Computed values

α-cristobalite SiO2(101) with 4.9 single silanols per nm², band of the O-H stretch of weakly hydrogen-bonded OH bonded to Si (the higher in wavenumber of 2 such; 2 modes per cell) at the reacting site before the step O-H* + HfCp(NMe2)3 → O-Hf(C5H5)(NMe2)2* + HNMe2, 1.6 nm² cell by rev-vdW-DF2 -> mean length of the stretching bonds 0.976 Å